Computed values

Compound, Symmetry, Case, Method, Remark, Calculated minimum direct energy gap [eV], experiment
6H-ZnS, P63mc, -, HSE06@PBE, -, 3.198, band gap 3.84 eV (6H)
AlIn2Ga3As6, P31m, +1.5% shear strain between [11-20] and [0001], HSE06 hybrid DFT, "doubtful: the step to a band edge, which was taken from another method's bands, may not hold here", 0.909, -